Calculated properties

At the DFT (PBEsol) level, a single iron adatom at an A-type step, with its square microfacet, on Zn(0001) (remark: the same calculation in r2SCAN+rVV10 missed its lab check on barriers; the adatom is metastable, as it's lower once it enters or rearranges the surface; it may sink or react before it hops; probably depends on the cell's size) shows a barrier for descending the step by a hop, from its upper edge of 0.331 eV and a barrier for descending the step by exchange, from its upper edge of 0.000 eV.